First-principles data

## beryllium- and zirconium-codoped wurtzite GaN, with 8.33% and 8.33% of cation sites occupied, respectively, zero stress, single Ga40Be4Zr4N48 SQS, homogeneous polarization switching via the nonpolar h-BN-like phase
DFT-r2SCAN results
remark: the same calculation in r2SCAN+rVV10 missed its lab check; real films switch at far lower fields
intrinsic coercive field from max. dE/dP along the path, forward switching: 29.5 MV/cm
intrinsic coercive field from max. dE/dP along the path, backward switching: 29.9 MV/cm

## strontium-doped Hf0.5Zr0.5O2 in the polar Pca2_1 phase, Sr on 3.12% of cation sites with compensating V_O on 1.56% of O sites, ε = -1% (biaxial), (111) film, Zr16Hf15SrO63 SQS supercell, uniform P reversal along the tetragonal-mediated path
DFT-r2SCAN results
remark: the same calculation in r2SCAN+rVV10 missed its lab check; real films switch at far lower fields
intrinsic coercive field from max. dE/dP along the path, forward switching: 10.5 MV/cm
intrinsic coercive field from max. dE/dP along the path, backward switching: 7.7 MV/cm

## Hf0.5Zr0.5O2 (Pca2₁) doped with Ce at 12.5% of the cation sublattice, ε = 0% (biaxial), (001) film, Hf14Zr14Ce4O64 SQS supercell, uniform P reversal along the tetragonal-mediated path
DFT (LDA) results
remark: the same calculation in r2SCAN+rVV10 missed its lab check; real films switch at far lower fields
intrinsic coercive field from max. dE/dP along the path, forward switching: 9.1 MV/cm
intrinsic coercive field from max. dE/dP along the path, backward switching: 8.3 MV/cm

## gadolinium-doped HfO2 in the polar Pca2_1 phase, Gd on 12.5% of cation sites with compensating V_O on 3.12% of O sites, biaxially strained (-2%) (001) film, single Hf28Gd4O62 SQS, coherent polarization reversal, O-crossing path through Pbcm (cation planes traversed)
r2SCAN+rVV10 results
remark: this method missed its lab check; real films switch at far lower fields
intrinsic coercive field from max. dE/dP along the path, forward switching: 21.8 MV/cm
intrinsic coercive field from max. dE/dP along the path, backward switching: 17.1 MV/cm

## lanthanum-doped HfO2 in the polar Pca2_1 phase, La on 6.25% of cation sites with compensating V_O on 1.56% of O sites, biaxially strained (+3%) (001) film, single Hf30La2O63 SQS, coherent polarization reversal, O-crossing path through Pbcm (cation planes traversed)
DFT (LDA) results
remark: the same calculation in r2SCAN+rVV10 missed its lab check; real films switch at far lower fields
intrinsic coercive field from max. dE/dP along the path, forward switching: 16.2 MV/cm
intrinsic coercive field from max. dE/dP along the path, backward switching: 15.9 MV/cm

## N,H-codoped polar orthorhombic ZrO2 (Pca2_1) with N on 3.12% and H on 3.12% of the anion sites, zero stress, Zr32O60N2H2 supercell, homogeneous switching with the polar and spacer layers exchanging roles
r2SCAN+rVV10 results
remark: this method missed its lab check; real films switch at far lower fields
intrinsic coercive field from max. dE/dP along the path, forward switching: 9.7 MV/cm
intrinsic coercive field from max. dE/dP along the path, backward switching: 4.7 MV/cm

## neodymium-doped HfO2 in the polar Pca2_1 phase, Nd on 6.25% of cation sites with compensating V_O on 1.56% of O sites, ε = 0% (biaxial), (001) film, Hf30Nd2O63 SQS supercell, uniform P reversal along the tetragonal-mediated path
DFT (LDA) results
remark: the same calculation in r2SCAN+rVV10 missed its lab check; the tetragonal structure is distorted; real films switch at far lower fields
intrinsic coercive field from max. dE/dP along the path, forward switching: 17.2 MV/cm
intrinsic coercive field from max. dE/dP along the path, backward switching: 12.9 MV/cm

## polar Pca2₁ HfO2 with anion-site N at 3.12% and charge-compensating O vacancies at 1.56% of the O sites, (111) film, biaxial strain of +2%, Hf32O61N2 cell, uniform switching in which the structure passes through the tetragonal phase
DFT (LDA) results
remark: the same calculation in r2SCAN+rVV10 missed its lab check; the tetragonal structure is distorted; real films switch at far lower fields
intrinsic coercive field from max. dE/dP along the path, forward switching: 14.6 MV/cm
intrinsic coercive field from max. dE/dP along the path, backward switching: 12.5 MV/cm

## La- and H-doped o-Hf0.5Zr0.5O2 (Pca2₁), La on 6.25% of cation sites and H on 3.12% of anion sites, no applied stress, one quasirandom Hf15Zr15La2O62H2 supercell, single-domain homogeneous reversal by way of the T phase (P4_2/nmc)
DFT-r2SCAN results
remark: the same calculation in r2SCAN+rVV10 missed its lab check; real films switch at far lower fields
intrinsic coercive field from max. dE/dP along the path, forward switching: 13.1 MV/cm
intrinsic coercive field from max. dE/dP along the path, backward switching: 7.9 MV/cm

## polar orthorhombic (Pca21) HfO2 with Sc on 6.25% of the cation sites and compensating vacancies on 1.56% of the O sites, (111) film at +3% biaxial strain, one quasi-random Hf30Sc2O63 cell, uniform polarization reversal through the tetragonal structure
r2SCAN+rVV10 results
remark: this method missed its lab check; the tetragonal structure is distorted; real films switch at far lower fields
intrinsic coercive field from max. dE/dP along the path, forward switching: 16.9 MV/cm
intrinsic coercive field from max. dE/dP along the path, backward switching: 18.8 MV/cm

## polar orthorhombic HfO2 (space group Pca2_1) with 6.25% of the cations replaced by Al and 6.25% by V, fully relaxed, one Hf28Al2V2O64 SQS, uniform shift-across (SA) switching path through Pbcm, O passing through the cation planes
DFT (LDA) results
remark: the same calculation in r2SCAN+rVV10 missed its lab check; real films switch at far lower fields
intrinsic coercive field from max. dE/dP along the path, forward switching: 14.8 MV/cm
intrinsic coercive field from max. dE/dP along the path, backward switching: 13.5 MV/cm

## wurtzite GaN with Mg on 16.7% of the cation sites and Hf on 16.7% of the cation sites, (0001) film at +2% biaxial strain, one quasi-random Ga32Mg8Hf8N48 cell, uniform polarization reversal through the layered hexagonal structure
DFT-r2SCAN results
remark: the same calculation in r2SCAN+rVV10 missed its lab check; real films switch at far lower fields
intrinsic coercive field from max. dE/dP along the path, forward switching: 21.2 MV/cm
intrinsic coercive field from max. dE/dP along the path, backward switching: 21.3 MV/cm

## zinc- and silicon-codoped wurtzite GaN, with 16.7% and 16.7% of cation sites occupied, respectively, biaxially strained (0%) (0001) film, single Ga32Zn8Si8N48 SQS, coherent polarization reversal through the layered hexagonal phase
DFT-r2SCAN results
remark: the same calculation in r2SCAN+rVV10 missed its lab check; real films switch at far lower fields
intrinsic coercive field from max. dE/dP along the path, forward switching: 46.0 MV/cm
intrinsic coercive field from max. dE/dP along the path, backward switching: 46.7 MV/cm

## terbium-doped HfO2 in the polar Pca2_1 phase, Tb on 12.5% of cation sites with compensating V_O on 3.12% of O sites, mechanically free, single SQS configuration Hf28Tb4O62, uniform polarization flip, spacer layers turn polar and polar layers turn into spacers
DFT (LDA) results
remark: the same calculation in r2SCAN+rVV10 missed its lab check; real films switch at far lower fields
intrinsic coercive field from max. dE/dP along the path, forward switching: 8.3 MV/cm
intrinsic coercive field from max. dE/dP along the path, backward switching: 2.9 MV/cm

## wurtzite GaN with 16.7% In on the cation sublattice, biaxially strained (+3%) (0001) film, single Ga40In8N48 SQS, coherent polarization reversal through the layered hexagonal phase
DFT-PBEsol results
remark: the same calculation in r2SCAN+rVV10 missed its lab check; real films switch at far lower fields
intrinsic coercive field from max. dE/dP along the path, forward switching: 31.8 MV/cm
intrinsic coercive field from max. dE/dP along the path, backward switching: 31.7 MV/cm

## polar orthorhombic (Pca21) ZrO2 with La on 9.38% of the cation sites and V on 9.38% of the cation sites, stress-free, one quasi-random Zr26La3V3O64 cell, uniform polarization reversal with oxygen crossing the cation planes, through Pbcm
DFT-PBEsol results
remark: the same calculation in r2SCAN+rVV10 missed its lab check; the polar phase is strongly distorted; real films switch at far lower fields
intrinsic coercive field from max. dE/dP along the path, forward switching: 20.0 MV/cm
intrinsic coercive field from max. dE/dP along the path, backward switching: 13.1 MV/cm